First-principles data

With HSE06 on r2SCAN geometries, we obtain for an O atom (bonded to 1 In and 3 Zn at 1.89 to 2.23 Å) in non-crystalline In–Ga–Zn oxide with [In]:[Ga]:[Zn] = 2:1:3 (pristine, quenched model 1) (remark: such values missed their lab check; a learned potential made the glass) a ¹⁷O quadrupole coupling C_Q (eQV_zz/h) of -2.76 MHz.
Calculations on an O atom (bonded to 4 Ga; to 3 Ga without the defect; 2.76 Å from the defect) at an O vacancy (charge +2; the missing O was bonded to 3 Ga; nearest metals Ga at 1.7 Å, Ga at 2.0 Å, Ga at 2.0 Å, Ga at 3.0 Å and Ga at 3.5 Å) in Ga<sub>2</sub>O<sub>3</sub> (amorphous) with HSE06 on r2SCAN geometries (remark: such values missed their lab check; a learned potential made the glass; includes a lasting rearrangement of the glass) yield a ¹⁷O quadrupole coupling C_Q (eQV_zz/h) of -3.65 MHz.
With r2SCAN, we obtain for an O atom (bonded to 1 Ga and 3 Zn; 3.36 Å from the defect) at interstitial H (charge -1; as H on metal; nearest metals Zn at 1.7 Å, Zn at 1.8 Å, Zn at 2.2 Å, Zn at 2.7 Å and Zn at 2.9 Å) in non-crystalline In–Ga–Zn oxide with [In]:[Ga]:[Zn] = 1:1:4 (remark: such values missed their lab check; a learned potential made the glass; usually not the lowest form at this charge) a ¹⁷O quadrupole coupling C_Q (eQV_zz/h) of 2.76 MHz and a quadrupolar asymmetry of 0.48.
With r2SCAN, we obtain for an O atom (bonded to 3 Ga and 1 Zn; to 3 Ga without the defect; 3.78 Å from the defect) at interstitial H (charge -1; as a hydroxyl; nearest metals Zn at 2.1 Å, Ga at 2.3 Å, Ga at 2.5 Å, In at 2.9 Å and In at 3.2 Å) in a-InGaZnO<sub>4</sub> cooled at a rate of 270 × 10¹² K/s (remark: such values missed their lab check; a learned potential made the glass; metals trap two of the electrons, and in HSE06 such forms are almost never as stable as charge +1; includes a lasting rearrangement of the glass) a ¹⁷O quadrupole coupling C_Q (eQV_zz/h) of -3.24 MHz and a quadrupolar asymmetry of 0.77.
With HSE06 on r2SCAN geometries, we obtain for an O atom (bonded to 1 In, 1 Ga and 1 Zn; 2.92 Å from the defect) at an O vacancy holding one H (charge +1; as H on metal; the missing O was bonded to 2 In and 2 Zn; nearest metals Zn at 2.2 Å, In at 2.2 Å, Zn at 2.6 Å, Zn at 2.6 Å and In at 2.7 Å) in non-crystalline In–Ga–Zn oxide with [In]:[Ga]:[Zn] = 5:1:6 (remark: such values missed their lab check; a learned potential made the glass) a ¹⁷O quadrupole coupling C_Q (eQV_zz/h) of 5.22 MHz.
Calculations on an O atom (bonded to 1 In and 3 Zn at 1.97 to 2.16 Å) in amorphous ternary oxide containing indium and zinc in a mole ratio of 1 to 5 (pristine, quenched model 1) with r2SCAN (remark: such values missed their lab check; a learned potential made the glass) yield a ¹⁷O quadrupole coupling C_Q (eQV_zz/h) of -2.68 MHz and a quadrupolar asymmetry of 0.29.
Calculations on an O atom (bonded to 2 In and 1 Ga; to 2 In, 1 Ga and 1 Zn without the defect; 1.73 Å from the defect) at interstitial H (charge +1; as a hydroxyl; nearest metals Zn at 2.5 Å, Ga at 2.5 Å, In at 2.6 Å, Ga at 2.7 Å and In at 2.8 Å) in non-crystalline In–Ga–Zn oxide with [In]:[Ga]:[Zn] = 2:1:1 with LAK on r2SCAN geometries (remark: such values missed their lab check; a learned potential made the glass; the sign means little, as η is near 1) yield a ¹⁷O quadrupole coupling C_Q (eQV_zz/h) of 2.64 MHz.
With r2SCAN, we obtain for an O atom (bonded to 1 Ga and 2 Zn; 3.54 Å from the defect) at an O vacancy (charge +2; the missing O was bonded to 1 Ga and 3 Zn; nearest metals Ga at 2.1 Å, Zn at 2.2 Å, Zn at 2.2 Å, Zn at 2.2 Å and Ga at 3.0 Å) in amorphous ternary oxide containing gallium and zinc in a mole ratio of 1 to 1 (remark: such values missed their lab check; a learned potential made the glass; includes a lasting rearrangement of the glass) a ¹⁷O quadrupole coupling C_Q (eQV_zz/h) of 5.33 MHz and a quadrupolar asymmetry of 0.22.